crystal & symmetry & system & functional & remark & ΔH$_{f}$ [eV per atom] \\
\hline
antiperovskite Ba3SnO & Pm-3m & - & DFT (r2SCAN) & - & -1.62 \\
AgAlS2 & R-3m & - & DFT (PBEsol) & - & -0.74 \\
CsBiSe2 & R3m & - & DFT (PBEsol) & - & -0.78 \\
Tl$_{2}$PBi & #122 & - & DFT (LDA) & doubtful: it includes the strain energy of another functional's geometry & 0.25 \\
Fe$_{5}$Al$_{4}$Si & #123 & - & hybrid DFT (HSE06) & doubtful: it includes the strain energy of another functional's geometry & 0.05 \\
LaBi$_{2}$ & #63 & - & SG4 & doubtful: it includes the strain energy of another functional's geometry & -0.81 \\
Co3Cu5 & P4/mmm & - & DFT (PBEsol) & - & 0.14 \\
TiSn$_{2}$S$_{4}$Se$_{2}$ & #8 & - & r2SCAN+D3(BJ) & - & -0.80 \\
UCo2Ni2Pb & Imm2 & - & MACE-MPA-0 (machine-learned potential) & - & 0.02 \\
GeSi$_{4}$C$_{7}$ & #38 & - & rev-vdW-DF2 & - & 0.97 \\
Mg$_{8}$Pt$_{4}$Pd$_{2}$ZnCu & #10 & - & DFT (PBEsol) & - & -0.62 \\
ordered MgS$_{0.5}$Te$_{0.5}$ & #8 & - & WC & doubtful: it includes the strain energy of another functional's geometry & -1.07 \\
ZrSnPtSe$_{6}$ & #156 & - & rSCAN & doubtful: it includes the strain energy of another functional's geometry & -0.80 \\
Y$_{3}$PS$_{2}$ & #12 & C2/m order & optB88-vdW & doubtful: it includes the strain energy of another functional's geometry & -2.25 \\
Au$_{2}$HgSiS$_{2}$Se$_{2}$ & #42 & - & DFT (LDA) & - & -0.19 \\
Sn$_{2}$NbSe$_{2}$Te$_{4}$ & #156 & - & HSE06+D3(BJ) & doubtful: it includes the strain energy of another functional's geometry & -0.30 \\
ordered Hg$_{0.5}$Mg$_{0.25}$Zn$_{0.25}$Se & #39 & - & PET-MAD-S 1.6 (machine-learned potential) & - & -0.70 \\
Sc5Cu4Al & P4/mmm & - & DFT (r2SCAN) & - & -0.33 \\
Au8Ag & I4/mmm & - & hybrid DFT (HSE06) & - & 0.00 \\
CdAlCl$_{5}$ & #71 & - & DFT (PBEsol) & - & -1.22 \\
LaIrH$_{6}$ & #166 & - & DFT (PBEsol) & - & -0.57 \\
BaMgAu$_{2}$Zn & #22 & F222 order & optB88-vdW & doubtful: it includes the strain energy of another functional's geometry & -0.63 \\
Nb$_{10}$Ge$_{7}$ & #162 & - & DFT (LDA) & doubtful: it includes the strain energy of another functional's geometry & -0.50 \\
ReZr$_{2}$S$_{2}$Se$_{4}$ & #156 & - & r2SCAN+rVV10 & - & -0.97 \\
Au$_{3}$Ni$_{4}$In$_{2}$ & #12 & - & SevenNet-l3i5 (machine-learned potential) & - & -0.08 \\
Ag$_{7}$Cu & #65 & - & r2SCAN-L & doubtful: it includes the strain energy of another functional's geometry & 0.06 \\
C$_{12}$H$_{8}$N$_{2}$S$_{4}$ & #2 & - & r2SCAN+D3(BJ)-ATM & - & 0.03 \\
Mn$_{3}$Co$_{4}$Ga & #139 & - & DFT (PBEsol) & - & -0.10 \\
NaCu$_{3}$S$_{2}$ & #166 & - & DFT (r2SCAN) & - & -0.38 \\
YAu$_{4}$Cu$_{2}$ & #139 & - & DFT (r2SCAN) & - & -0.42 \\
Ag$_{2}$SnSSe$_{2}$ & #36 & - & DFT (PBEsol) & - & -0.20 \\
TaNbBiO$_{7}$F & #38 & - & rMS-RPBEl & - & -1.92 \\